DFT results

- vanadium tungsten molybdenum sulfide (V2WMoS8) (Pmm2, orthorhombic), (010) plane strained biaxially by +1.5%, remaining dimensions unchanged: LDA (remark: doubtful) DOS near EF (about ±0.4 eV) 0.449 states/eV per atom
- Al3B3N4As2 (P3m1, trigonal), using the Al3B3N4P2 cell parameters: revTPSS DOS near EF (about ±0.4 eV) 0.123 states/eV per atom
- NbMo3S7Se (P3m1): PBE+D3(BJ) DOS near EF (about ±0.4 eV) 0.197 states/eV per atom
- Pb2Si6C7Ge (P3m1, trigonal): LDA DOS near EF (about ±0.4 eV) 0.133 states/eV per atom